{"compound": "spodumene (AlLiSi2O6)", "system": "Si vacancy, optimal growth conditions for forming the defect", "method": "r²SCAN with HSE06 band edges", "remark": "further charges may be stable", "E_form at the VBM (q = -2) [eV]": 12.37, "E_form at the VBM (q = -3) [eV]": 14.88, "E_form at the VBM (q = -4) [eV]": 18.87}